Computed values

gaseous W(NtBu)2(NMe2)2, name: bis(tert-butylimido)bis(dimethylamido)tungsten (BTBMW)
functional: ωB97M-V//ωB97X-D3(BJ)
W 5d share of the extra electron's orbital in the relaxed anion: 62 %
N 2p share of the extra electron's orbital in the relaxed anion: 19 %
W 6s share of the extra electron's orbital in the relaxed anion: 7 %
root-mean-square radius of the extra electron's orbital in the relaxed anion: 1.8 Å

gaseous WEtF5, name: ethylpentafluorotungsten
functional: ωB97M-V//ωB97X-D3(BJ)
W 5d share of the extra electron's orbital in the relaxed anion: 70 %
F 2p share of the extra electron's orbital in the relaxed anion: 21 %
share of the extra electron's orbital in the relaxed anion that lies outside the free atoms' occupied shells: 5 %
root-mean-square radius of the extra electron's orbital in the relaxed anion: 1.4 Å

gaseous WO(NMe2)2, name: bis(dimethylamido)oxotungsten
functional: ωB97M-V//ωB97X-D3(BJ)
W 5d share of the extra electron's orbital in the relaxed anion: 59 %
W 6s share of the extra electron's orbital in the relaxed anion: 35 %
root-mean-square radius of the extra electron's orbital in the relaxed anion: 1.8 Å

gaseous W(vinyl)F5, name: pentafluoro(vinyl)tungsten
functional: ωB97M-V//ωB97X-D3(BJ)
W 5d share of the extra electron's orbital in the relaxed anion: 64 %
F 2p share of the extra electron's orbital in the relaxed anion: 20 %
C 2p share of the extra electron's orbital in the relaxed anion: 11 %
share of the extra electron's orbital in the relaxed anion that lies outside the free atoms' occupied shells: 5 %
root-mean-square radius of the extra electron's orbital in the relaxed anion: 1.6 Å

gaseous WF6, name: tungsten hexafluoride
functional: ωB97M-V//ωB97X-D3(BJ)
W 5d share of the extra electron's orbital in the relaxed anion: 65 %
F 2p share of the extra electron's orbital in the relaxed anion: 28 %
share of the extra electron's orbital in the relaxed anion that lies outside the free atoms' occupied shells: 7 %
root-mean-square radius of the extra electron's orbital in the relaxed anion: 1.3 Å

gaseous WHCl4, name: tetrachlorohydridotungsten
functional: ωB97M-V//ωB97X-D3(BJ)
W 5d share of the extra electron's orbital in the relaxed anion: 73 %
Cl 3p share of the extra electron's orbital in the relaxed anion: 24 %
root-mean-square radius of the extra electron's orbital in the relaxed anion: 1.6 Å

gaseous WMe4, name: tetramethyltungsten
functional: ωB97M-V//ωB97X-D3(BJ)
W 5d share of the extra electron's orbital in the relaxed anion: 79 %
W 6s share of the extra electron's orbital in the relaxed anion: 11 %
H 1s share of the extra electron's orbital in the relaxed anion: 7 %
root-mean-square radius of the extra electron's orbital in the relaxed anion: 1.7 Å

gaseous WSF3, name: trifluorosulfidotungsten
functional: ωB97M-V//ωB97X-D3(BJ)
W 5d share of the extra electron's orbital in the relaxed anion: 67 %
W 6s share of the extra electron's orbital in the relaxed anion: 25 %
F 2p share of the extra electron's orbital in the relaxed anion: 4 %
root-mean-square radius of the extra electron's orbital in the relaxed anion: 1.5 Å

gaseous WCl5(NHMe), name: pentachloro(methylamido)tungsten
functional: ωB97M-V//ωB97X-D3(BJ)
W 5d share of the extra electron's orbital in the relaxed anion: 67 %
Cl 3p share of the extra electron's orbital in the relaxed anion: 27 %
root-mean-square radius of the extra electron's orbital in the relaxed anion: 1.7 Å

gaseous WF4(NH2), name: amidotetrafluorotungsten
functional: ωB97M-V//ωB97X-D3(BJ)
W 5d share of the extra electron's orbital in the relaxed anion: 72 %
F 2p share of the extra electron's orbital in the relaxed anion: 22 %
share of the extra electron's orbital in the relaxed anion that lies outside the free atoms' occupied shells: 6 %
root-mean-square radius of the extra electron's orbital in the relaxed anion: 1.3 Å

gaseous WCl4(NH2), name: amidotetrachlorotungsten
functional: ωB97M-V//ωB97X-D3(BJ)
W 5d share of the extra electron's orbital in the relaxed anion: 69 %
Cl 3p share of the extra electron's orbital in the relaxed anion: 28 %
root-mean-square radius of the extra electron's orbital in the relaxed anion: 1.7 Å

gaseous WF5(OiPr), name: pentafluoro(isopropoxo)tungsten
functional: ωB97M-V//ωB97X-D3(BJ)
W 5d share of the extra electron's orbital in the relaxed anion: 66 %
F 2p share of the extra electron's orbital in the relaxed anion: 26 %
share of the extra electron's orbital in the relaxed anion that lies outside the free atoms' occupied shells: 7 %
root-mean-square radius of the extra electron's orbital in the relaxed anion: 1.3 Å